First-principles data

According to r2SCAN, Sc6Ir2O [P21/c] has a formation energy per atom of -1.29 eV per atom.
According to r²SCAN+rVV10, Y2PtTe2 [Pnma] has a formation energy per atom of -1.38 eV per atom.
At the r²SCAN+rVV10 level, SnGe2S3 [Pnma] shows a formation energy per atom of -0.35 eV per atom.
At the r2SCAN level, Mn2PtB2 [Cmmm] shows a formation energy per atom of -0.48 eV per atom.